polar Pca2₁ phase of ZrO2 doped with N on 3.12% of anion sites and compensated by vacancies on 1.56% of O sites, (111)-oriented film, 0% biaxial strain, Zr32O61N2 supercell / r2SCAN+rVV10 / mean polar displacement of the anions from their fluorite sites: 0.272 Å
the gas-phase dissociative ionization e⁻ + Ru(PF3)5 → Ru(PF3)4⁺ + PF3 + 2 e⁻ / PBE0-D3(BJ)//ωB97X-D3(BJ) (remark: not checked against measurements) / thermochemical threshold energy at 0 K: 9.36 eV
Al0.25Ga0.75N capped with Si3N4 on its polar surfaces, N atom (bonded to 2 Al at 1.84 to 1.94 Å and 2 Ga at 1.90 to 1.91 Å; 4.6 Å from the defect's centre; 1.3 Å into the Al0.25Ga0.75N from the interface at the N face (000-1) of Al0.25Ga0.75N) at an N vacancy (charge +3; 5.8 Å into the Al0.25Ga0.75N from the interface at the N face (000-1) of Al0.25Ga0.75N) in a stack / HSE06 ΔSCF (remark: atoms' shifts narrowly missed their lab check; one small model of the interface) / core-level N 1s binding-energy shift (relative to the same atom without the defect): 1.92 eV
In-Ga-O in the amorphous phase (In:Ga at. ratio 1:1), metal with a share of the trapped electrons at an O vacancy (charge 0) / r2SCAN meta-GGA (remark: such values missed their lab check, which had only other elements; a learned potential made the glass; some sites may ionize in a larger cell; some sites aren't minima in HSE06; some sites include a lasting rearrangement of the glass) / size of the quadrupole coupling C_Q of ¹¹⁵In (mean over 31 sites where that is In): 255 MHz / size of the quadrupole coupling C_Q of ¹¹⁵In (lowest of 31 sites where that is In): 46 MHz / size of the quadrupole coupling C_Q of ¹¹⁵In (highest of 31 sites where that is In): 406 MHz / scatter (1σ) of the size of the quadrupole coupling C_Q of ¹¹⁵In (over 31 sites where that is In): 83 MHz / size of the quadrupole coupling C_Q of ¹¹⁵In (mean over the 4 sites where it's bonded to 3 O): 280 MHz / size of the quadrupole coupling C_Q of ¹¹⁵In (mean over the 20 sites where it's bonded to 4 O): 268 MHz
zinc-blende GaP [F-43m], Ta on Ga's site, in its lowest form at each charge / HSE06 hybrid DFT (remark: not checked against measurements) / change in formation energy at a hydrostatic volume change of -1.5% (charge +1, Fermi level at the valence band top): 70 meV / change in formation energy at a hydrostatic volume change of +1.5% (charge +1, Fermi level at the valence band top): -66 meV / change in formation energy at -2% biaxial strain in the (001) plane in the most favourable orientation (charge +1, Fermi level at the valence band top): 118 meV / change in formation energy at +2% biaxial strain in the (001) plane in the most favourable orientation (charge +1, Fermi level at the valence band top): -17 meV / change in formation energy at -1% strain under uniaxial stress along [110] in the most favourable orientation (charge +1, Fermi level at the valence band top): 70 meV / change in formation energy at +1% strain under uniaxial stress along [110] in the most favourable orientation (charge +1, Fermi level at the valence band top): -1 meV
α-cristobalite SiO2(101) surface with 4.9 single silanol groups per nm², band of the Hf-Cl stretch of Cl bonded to Hf (the higher in wavenumber of 2 such; one mode per cell) at the reacting site after the step O-HfCl3* + MeOH → O-HfCl2(OMe)* + HCl (earlier: HfCl4 binds at O-H and loses Cl as HCl), simulation cell of 1.6 nm² / rev-vdW-DF2 (remark: not checked against measurements; the product may have lower forms; less sure, as it couples to atoms that were held) / infrared intensity (per cell, field normal to the surface): 30 km/mol
amorphous oxide with a metal composition of In:Ga:Zn = 2:1:3, O atom (neighbours Zn at 1.94 Å (which has 5 O), Zn at 1.94 Å (4 O), In at 2.15 Å (6 O), In at 2.28 Å (5 O)), defect-free, melt-quenched sample 4 / HSE06 ΔSCF on r2SCAN geometries (remark: not checked against measurements; a learned potential made the glass) / core-level O 1s binding-energy shift (relative to its element's mean in the defect-free film): -0.01 eV
the reaction Co(iPr-amd)* → Co(CH3CH(CH3)NC(CH2)NCH(CH3)CH3)* + H* on Co/Si-terminated CoSi2(110), iPr-amd: N,N'-diisopropylacetamidinate / harmonic transition-state theory on RPBE//rev-vdW-DF2 (remark: a much lower path may exist) / log10 of the forward rate constant in s⁻¹ (200 °C): -7.4 / log10 of the forward rate constant in s⁻¹ (300 °C): -4.0 / log10 of the forward rate constant in s⁻¹ (400 °C): -1.6 / log10 of the backward rate constant in s⁻¹ (300 °C, per site at unit coverages): 3.6
thermal ALD of MoSi2 on Mo/Si-terminated tetragonal MoSi2(110) from Mo(N(CH3)2)4, then SiHCl3, then H2, doses: 10 Pa for 2 s then 100 Pa for 10 s then 100 Pa for 10 s, with 5 s purges / a mean-field microkinetic model on RPBE//rev-vdW-DF2 (worse than guessing on published processes) (remark: this model missed its lab check; growth from the precursor alone may be false; the model has no sink for the precursor's carbon, so any that stays limits growth; some by-products' volatility is assumed; no growth of MoSi2; that may be false, as this functional puts deposition too far uphill) / net Mo growth per cycle (100 °C): 0.00 atoms/nm² / net Si growth per cycle (100 °C): 0.00 atoms/nm² / net Mo growth per cycle (200 °C): 0.00 atoms/nm² / net Si growth per cycle (200 °C): 0.00 atoms/nm² / net Mo growth per cycle (300 °C): 0.00 atoms/nm² / net Si growth per cycle (300 °C): 0.00 atoms/nm²
an O vacancy near the interface of amorphous La2O3 on amorphous SiO2, 0.1 Å into the amorphous SiO2 from interface 2, at a site bonded to 2 La + 1 Si / HSE06 hybrid DFT (remark: one site in one model; a nearby site is lower; a lower state of another sort isn't counted; includes a wider rearrangement of the stack; not converged with the cell's size; this method missed its lab check; includes rebonding) / mass-weighted displacement ΔQ between the charge states (+2/0): 34.2 amu^½ Å
W(CO)6 on Si(110) terminated by one H atom per surface Si atom, molecularly adsorbed at 0.80 per nm² / HSE06-D3//r2SCAN+rVV10 (remark: not checked against measurements) / adsorption energy (negative if bound): -0.44 eV
In-Ga-O in the amorphous phase (In:Ga at. ratio 3:1), In atom (bonded to 5 O; 3.43 Å from the defect) at two interstitial H from a split H2 (charge 0; as one H on metal and a hydroxyl; the metals nearest to either H are In at 1.9 Å, In at 2.4 Å, Ga at 2.4 Å, In at 2.5 Å and In at 2.9 Å) / r2SCAN meta-GGA (remark: such values missed their lab check, which had only other elements; a learned potential made the glass; the sign means little, as η is near 1) / quadrupole coupling C_Q of ¹¹⁵In: 128 MHz / field-gradient asymmetry η: 0.95
gallium(III) nitride (GaN), complex of Ga-site B and Ga-site Li, charge -1, spin 1/2, about C1 symmetry, nucleus: Ga with 4 N at 1.93 to 2.00 Å, 4.38 Å from the atom with the most spin / DD-PBE0 on HSE06 geometries / quadrupole coupling eQVzz/h of ⁶⁹Ga: 9.47 MHz / net spin on the atom (in its Voronoi cell): 0.012 electrons
In-Zn-O in the amorphous phase (In:Zn at. ratio 1:2), O atom (bonded to 1 In and 3 Zn; 3.18 Å from the defect) at interstitial H (charge +1; as a hydroxyl; nearest metals Zn at 2.3 Å, Zn at 2.5 Å, In at 2.7 Å, In at 2.7 Å and In at 2.7 Å) / r2SCAN meta-GGA (remark: such values missed their lab check; a learned potential made the glass) / quadrupole coupling C_Q of ¹⁷O: -0.96 MHz / field-gradient asymmetry η: 0.67
aluminum nitride (AlN), Al-site Sr, net magnetization 1 μB (q = 0), 0 μB (q = -1) / DD-r2SCAN + one-dimensional multiphonon theory with HSE06 coupling (remark: from an extrapolated curve; depends on where the coupling is taken; such values missed their lab check badly, and real capture can be far faster) / direct multiphonon capture cross-section at 300 K (hole capture at charge -1): 3.2e-16 cm²
zinc-blende GaAs [F-43m], Be on Ga's site next to N on As's site, charge -1, atom: N with 1 Be at 1.77 Å and 3 Ga at 2.06 to 2.07 Å, part of the defect / r2SCAN ΔSCF (remark: such values missed their lab check; one k-point can split like atoms by about 0.3 eV) / core-level N 1s binding-energy shift (relative to N on As's site at charge 0): -0.37 eV / initial-state part of the N 1s shift (relative to N on As's site at charge 0): -0.53 eV / final-state (screening) part of the N 1s shift (relative to N on As's site at charge 0): 0.16 eV